DFT results

| Crystal | System | Functional | Remark | N 1s final-state shift, referenced to the mean peak position in the interior of the pristine amorphous Si3N4 [eV] |
|---|---|---|---|---|
| Si3N4 with an overlayer of SiO2 | N atom (bonded to 3 Si at 1.71 to 1.76 Å; 6.6 Å from the defect's centre; 2.9 Å into the amorphous Si3N4 from the interface) at interstitial O (charge -2; 0.8 Å into the amorphous SiO2 from the interface) in a stack | PBEsol ΔSCF on HSE06 geometries | atoms' shifts narrowly missed their lab check; one small model of the interface; atoms move off their sites | 0.19 |